Simulation summary

La₃Fe₂Sn₄ [C2/m] by r²SCAN => bare plasma frequency ωpl 1.65 eV, rms band velocity at the Fermi level 2.29 ×10⁵ m/s, ρ0 × λ 44.7 ×10⁻¹⁶ Ω m², minimum unscreened plasma frequency 1.51 eV, largest principal value of ωp 1.89 eV, resistivity scaling figure of merit ρλ for the best axis 36.5 ×10⁻¹⁶ Ω m²
SrAu₄Zn₆ [P6̄m2] by r²SCAN => bare plasma frequency ωpl 5.57 eV, rms band velocity at the Fermi level 7.44 ×10⁵ m/s, ρ0 × λ 12.7 ×10⁻¹⁶ Ω m², minimum unscreened plasma frequency 4.79 eV, largest principal value of ωp 6.88 eV, resistivity scaling figure of merit ρλ for the best axis 9.53 ×10⁻¹⁶ Ω m²